Calculated properties

When stannite-type CuMn2InSe4 (I-42m) is calculated with r2SCAN+rVV10 (remark: doubtful: it includes the strain energy of another functional's geometry), the E_f is -0.7 eV/atom. When Na2HF (P4/mmm) is calculated with HSE, the E_f is -1.5 eV/atom.